Simulation summary

low quartz (SiO2), hydrogen interstitial defect next to a hydrogen interstitial defect, overall spin moment 1 μB when the defect charge is -1, 0 μB when it is -2 by r2SCAN meta-GGA (remark: one charge is never the lowest (negative U); the pair isn't bound at some charges; one vibration describes it poorly; such barriers missed their lab check, and real ones can be far lower) → classical electron trapping barrier from configuration-coordinate potential energy curves, defect charge -1 before capture 0.08 eV, electron capture barrier from Marcus theory (initial charge state -1) 0.04 eV, Marcus hole-capture barrier, q = -2 0.74 eV
amorphous InGaZnO4 cooled from the melt at 270 K/ps, Zn atom (bonded to 3 O; to 4 O without the defect; 2.33 Å from the defect) at an O vacancy (charge +2; the missing O was bonded to 1 In, 1 Ga and 2 Zn; nearest metals Zn at 1.6 Å, In at 2.3 Å, Zn at 2.3 Å, Ga at 2.7 Å and In at 3.4 Å) by r2SCAN meta-GGA (remark: not checked against measurements; a learned potential made the glass; without the cell's charged background, about 0.2 eV higher per unit of positive charge; with the core hole its sign may differ) → initial-state Zn 1s core-level binding energy shift relative to the Zn average in the defect-free film 0.84 eV, initial-state Zn 1s core-level shift (CLS) from the same atom's binding energy in the pristine structure 0.51 eV